rutile SnO2, aluminum diffusing interstitially, charge state +3 / CCSD(T) embedded in RPA+ (remark: this method missed its lab check) / Em along [0 0 1] 0.23 eV
zircon-type ZrSiO4, carbon diffusing interstitially, charge state +4 / RPA+ on HSE06's orbitals (remark: this method missed its lab check) / Em along [0 0 1] 2.23 eV
zinc-blende AlAs, diffusion of arsenic-site antimony via arsenic vacancies, charge state +1 / DFT-HSE06 (remark: The lowest form's or the saddle's largest moves, in the smaller cell and then in HSE06, add up to over 0.8 Å, so HSE06's value is less sure) / 3D migration energy barrier Em 2.83 eV / max. ETS over solute jumps 2.21 eV
kusachiite (Bi2CuO4), V_Cu migration, ion charge: 2, path: the easiest / r2SCAN on a learned potential's paths / migration barrier 1.69 eV